Task: estimate the r²SCAN result for triclinic CuInSi₄P₄ in P1.
Answer: electronic permittivity by r2SCAN 12.01

Task: estimate the HSE06+D3 result for RaTe in Cmcm.
Answer: net magnetic moment 0.00 μB per atom

Q: What does HSE06 give for cubic La₃Ag₃Sb₄ in I-43d?
A: The calculated least direct gap is 0.93 eV and the calculated band gap with spin-orbit coupling is 0.68 eV.

Q: What does r²SCAN give for monoclinic GdBiV₅O₁₄(AsO₄) in C2 (remark: the magnetic order is undecided)?
A: The net magnetic moment is 0.27 μB per atom.

Q: What does r²SCAN give for the (120) facet of orthorhombic La₂BeB₇ in Pmc2₁?
A: The work function is 3.03 eV.

Q: What does r²SCAN+rVV10 give for orthorhombic TiSn₂O₄ in Pbam?
A: The formation energy is -2.26 eV per atom.

Task: estimate the r²SCAN result for Ruddlesden–Popper Ba₃Sn₂O₇.
Answer: net magnetic moment 0.00 μB per atom

Task: estimate the r²SCAN+rVV10 result for the (110) facet of cubic antiperovskite Ca₃SbN (remark: may be polar).
Answer: surface energy 1.83 J/m²

Task: estimate the r²SCAN+rVV10, without spin-orbit coupling, at 300 K result for anorpiment (As2S3) in P-1.
Answer: density-of-states mass of the electrons 2.06 mₑ and density-of-states mass of the holes 1.65 mₑ

Q: What does r²SCAN+rVV10 give for a neutral Se vacancy defect (v_{Se}) in monoclinic NaSr₃AlAs₂Se₂ in P2/m (Se-rich regime)?
A: The formation energy is 5.18 eV.

Task: estimate the r²SCAN result for Pd15Se2 in P-4m2.
Answer: shear modulus 27 GPa and Young's modulus 77 GPa

Task: estimate the r²SCAN+rVV10 result for rhombohedral Pa₂CCl in R-3m.
Answer: formation energy -1.04 eV per atom

Task: estimate the r²SCAN (on a learned potential's structures, which DFT didn't relax again where its forces were small, with any size correction from that potential's own relaxations) result for orthorhombic La₃Ga₂CrO₉ in P2₁2₁2₁ (ion: O, by: vacancy, directions: 3).
Answer: migration barrier for O by vacancies in all three directions 0.53 eV

Q: What does r²SCAN give for a neutral Zn vacancy defect (v_{Zn}) in tetragonal ZnAl₄As₄Te in I-4 (Zn-rich regime)?
A: The formation energy is 3.50 eV.

Q: What does r²SCAN, against HSE06's band edges give for H at an interstitial site (Hᵢ) in tetragonal HgInAlTe₄ in I-4?
A: The defect's donor level, below the conduction-band bottom is 0.58 eV, the defect's acceptor level, above the valence-band top is 1.16 eV, the defect's deepest level, from the nearer band edge is 0.58 eV and the formation energy of interstitial H⁺ at the valence-band top is 0.65 eV.

Q: What does r²SCAN give for rhombohedral Cs₄NiAs₂ in R-3m?
A: The largest atomic moment is 1.09 μB, the magnetisation is 0.00 T and the lead of parallel spins over the best other order is -6 meV per magnetic atom.